DFT results

HfCp(NMe2)3 adsorbed on bare Rh(111), molecular adsorption, coverage 1.01 nm⁻² by vdW-DF2 (remark: the same calculation in r2SCAN+rVV10 missed its lab check) → binding energy to the surface (negative if bound) -1.41 eV
amorphous InGaZnO4 of low density (5.24 g/cm³), O atom (of those within 4 Å) whose 1s level changes most at an O vacancy (charge 0) by r²SCAN ΔSCF (remark: not checked against measurements; a learned potential made the glass; some sites aren't minima in HSE06; some sites include a lasting rearrangement of the glass) → average O 1s binding energy shift of 32 sites with respect to the O average in the defect-free film 0.08 eV, E_b(O 1s, lowest of 32 sites) − E_b(O 1s, defect-free film mean) -0.76 eV, O 1s binding energy minus its mean over O atoms in the defect-free film, highest of 32 sites 0.91 eV, O 1s binding energy shift scatter (1σ, 32 sites) 0.44 eV, relative O 1s binding energy (O mean in the defect-free film set to zero), mean across the 4 sites with 1 Ga + 2 Zn coordination 0.43 eV, relative O 1s binding energy (O mean in the defect-free film set to zero), mean across the 3 sites with 1 Ga + 3 Zn coordination 0.63 eV
a-In–Ga–Zn–O with cation ratio In:Ga:Zn = 1:4:1, In atom (neighbours O at 2.09, 2.12, 2.19, 2.21 and 2.21 Å; nearest metal Ga at 3.03 Å; 4.35 Å from the defect) at an O vacancy (charge +1; the missing O was bonded to 2 Ga and 1 Zn; nearest metals Ga at 1.8 Å, Ga at 1.9 Å, Zn at 2.2 Å, Zn at 3.6 Å and Zn at 3.7 Å) by HSE06 on r²SCAN geometries (remark: not checked against measurements; a learned potential made the glass; this method's Ga and In couplings were 30 to 70% too small in two measured radicals; the isotropic part lacks core polarization; this form is never the stable one in HSE06) → ¹¹⁵In Fermi contact hyperfine coupling 97.0 MHz, principal ¹¹⁵In hyperfine coupling constant of least magnitude 96.0 MHz, principal value of A(¹¹⁵In) with the second-largest magnitude 96.0 MHz, largest-magnitude principal value of the ¹¹⁵In hyperfine tensor 99.0 MHz
N on O's site in a stack of monoclinic HfO2(001) between TiN(111) electrodes, 1.1 Å from the outermost electrode layer at interface 1, site with 2 Hf + 1 Ti nearest neighbours, areal density 6.3×10¹³ cm⁻² by HSE06 (remark: one site in one model; the defect moves or rebonds away from this site; only its sign was checked against measurements) → change in n-type Schottky barrier height, ΔSBH_n (positive with rising EWF) -0.02 eV
beta-gallia in C2/m, #12, C substitutional on O neighboring a native Ga interstitial, charge +1, on the Ga site with 4 O at 1.84 to 1.87 Å and the O site with 3 Ga at 1.84 to 1.94 Å, atom: Ga with 1 C at 1.82 Å, 3 O at 1.87 to 1.94 Å and 1 Ga at 2.52 Å, part of the defect by PBEsol ΔSCF on r²SCAN geometries (remark: such values missed their lab check, which had only other elements) → ΔE_B(Ga 2p) relative to the perfect-crystal Ga site average 0.11 eV
gas-phase reaction TaEt5 + HF → TaEt4F + C2H6 by PBE0-D3(BJ) → absolute wavenumber of the transition state's imaginary normal mode 288 cm^-1, d_TS(F-H), breaking bond 1.045 angstrom, d_TS(Ta-C), breaking bond 2.361 angstrom, C-H distance of the forming bond at the TS 1.536 angstrom, Ta-F distance of the forming bond at the TS 2.332 angstrom
neutral Ca atom interacting with a neutral Tl atom in vacuum, lowest-energy state found, separate α and β spatial orbitals by scalar-relativistic r²SCAN → ⟨S²⟩ at 1.3 Å 0.76, ⟨S²⟩ at 1.4 Å 3.76, ⟨S²⟩ at 1.5 Å 3.76, ⟨S²⟩ at 1.6 Å 3.76, ⟨S²⟩ at 1.8 Å 3.76, ⟨S²⟩ at 2 Å 3.76
gas-phase silylation Ru(C2H5)Cp(CO)2 + SiH4 → Ru(SiH3)Cp(CO)2 + C2H6 by ωB97X-D3(BJ) → ΔS_r(T = 298 K, P = 1 bar) 8.1 J/(mol K), zero-point vibrational energy contribution to the heat of reaction 9.2 kJ/mol